| Compound | Space group | Functional | Remark | Highest zone-center phonon [cm-1] |
|---|---|---|---|---|
| BaAuH3 | R3m | DFT (PBEsol) | without LO-TO splitting | 1616 |